First-principles data

Compound & Space group & Functional & Remark & E − E(Amm2 ordering) [meV atom⁻¹] \\
\hline
cubic BaSrZr2O6 & Fm-3m, cubic & rigid-ion Morse (force field) & doubtful & 1.759 \\